substitutional N on an O site with added H near the amorphous HfO2/amorphous InGa3Zn2O8 interface, within non-crystalline InGa3Zn2O8, 6.4 Å from interface no. 1 | HISS (remark: one site in one model; a metastable level in HSE06; the passivant doesn't stay bonded at the defect; its depth differs with its charge; the same calculation in HSE06 missed its lab check) | transition level above valence band of amorphous InGa3Zn2O8 (+1/0) 1.37 eV
H_i near the a-Al2O3/a-InGa3Zn2O8 interface, depth of 0.6 Å in amorphous InGa3Zn2O8 from interface 1, 1 O neighbor(s) in charge state +1, 1 Zn neighbor(s) in charge state -1 | HSE06 (remark: one site in one model; one charge is only metastable; this method missed its lab check) | transition level above valence band of amorphous InGa3Zn2O8 (+1/0) 5.46 eV | transition level below conduction band of amorphous InGa3Zn2O8 (+1/0) -2.60 eV | transition level above valence band of amorphous Al2O3 (+1/0) 5.20 eV | transition level below conduction band of amorphous Al2O3 (+1/0) 0.23 eV